DFT results

ZrSn2O6 (P-31m), at a temperature of 600 K | r²SCAN | cubic forces at classical thermal displacements percent of harmonic: 19 | four phonon percent of heat carrying phonons scattering: 5 | tunnelling percent of conductivity: 6
KGaS2 (C2/c) | r²SCAN | static dielectric constant: 12.6
C11H9CuIN3O (P-1), p-type transport | r2SCAN + spin-orbit coupling (remark: The undoped crystal's own electrons and holes change the coefficient by 10 μV/K or more up to 10¹⁹ per cm³ at 900 K, and the second set's often at heavier doping and lower temperature too. Those values, of which some even have their sign reversed, hang on the gap, and on giving electrons and holes the same relaxation time. r2SCAN usually makes a gap too narrow. HSE06 gives these bands a gap of 2.62 eV; The holes are so heavy that they may hop rather than move in bands, which the calculation assumes) | highest power factor over relaxation time (300 K): 0.053 ×10¹⁰ W/(m K² s) | highest power factor over relaxation time (600 K): 0.033 ×10¹⁰ W/(m K² s) | highest power factor over relaxation time (900 K): 0.042 ×10¹⁰ W/(m K² s)
YGaF6 (Fm-3m), p-type transport | HSE06 + spin-orbit coupling | Seebeck coefficient at 600 K (doping 1e+18 per cm³): 877 μV/K | Seebeck coefficient at 600 K (doping 1e+19 per cm³): 679 μV/K | Seebeck coefficient at 600 K (doping 1e+20 per cm³): 481 μV/K | Seebeck coefficient at 600 K (doping 1e+21 per cm³): 282 μV/K
BaAlSi4O3N5 (Cmc21) | r²SCAN | rms displacement at 298 K (N, a): 0.080 Å | rms displacement at 298 K (N, b): 0.087 Å | rms displacement at 298 K (N, c): 0.066 Å
CaCuSi4O10 (P4/ncc) | r²SCAN | rms displacement at 298 K (Ca, c): 0.090 Å | rms displacement at 298 K (Ca, perpendicular to c): 0.089 Å | rms displacement at 298 K (Cu, c): 0.096 Å | rms displacement at 298 K (Cu, perpendicular to c): 0.067 Å | rms displacement at 298 K (Si, c): 0.082 Å | rms displacement at 298 K (Si, perpendicular to c): 0.071 Å
L12 ZrIr3 (Pm-3m) | r²SCAN | rms displacement along one axis at 298 K (Zr): 0.054 Å | rms displacement along one axis at 298 K (Ir): 0.052 Å
Rb3TiF7 (P4/mbm), p-type transport | HSE06 + spin-orbit coupling (remark: The holes are so heavy that they may hop rather than move in bands, which the calculation assumes) | Seebeck coefficient at 900 K (doping 1e+18 per cm³): 872 μV/K | Seebeck coefficient at 900 K (doping 1e+19 per cm³): 674 μV/K | Seebeck coefficient at 900 K (doping 1e+20 per cm³): 475 μV/K | Seebeck coefficient at 900 K (doping 1e+21 per cm³): 275 μV/K
Cu2CdSiSe4 (I-42m), at a temperature of 300 K | r²SCAN | lattice thermal conductivity (a): 3.5 W/(m K) | lattice thermal conductivity (b): 3.5 W/(m K) | lattice thermal conductivity (c): 3.1 W/(m K)
BaBi2O6 (Fddd), mobile electrons | r2SCAN + spin-orbit coupling | highest power factor over relaxation time (300 K): 2.7 ×10¹⁰ W/(m K² s) | highest power factor over relaxation time (600 K): 7.3 ×10¹⁰ W/(m K² s) | highest power factor over relaxation time (900 K): 13 ×10¹⁰ W/(m K² s)
Ba2CaCr2O6 (I4/mmm), at a temperature of 300 K | r2SCAN+U | cubic forces at classical thermal displacements percent of harmonic: 16 | four phonon percent of heat carrying phonons scattering: 5 | tunnelling percent of conductivity: 5
Sr6TiIr2O12 (C2/m) | r²SCAN (remark: has imaginary modes; may be too low, without LO-TO splitting) | highest phonon frequency: 831 cm-1